asymmetric coincidence-site-lattice GB in bcc W, Σ = 75, 52.2°, (3 -4 0)/(2 -11 10), with O interstitial, site ranked 2 of 117 by stability with a machine-learned interatomic potential (1 = most stable), 0.66 solute atoms/nm²
functional: r²SCAN
remark: not checked against measurements
segregation energy vs. lowest-energy bulk site in W (E<sub>seg</sub> < 0: bound): -3.32 eV